Computed values

We ran HSE on Ag2CdSnTe3S in P1 and found that its calculated smallest valence-to-conduction band separation at the same k-point is 0.92 eV.
When Ti<sub>2</sub>ZnC MAX phase (10-10) is calculated with LDA, the E<sub>vac</sub> − E<sub>F</sub> is 3.71 eV.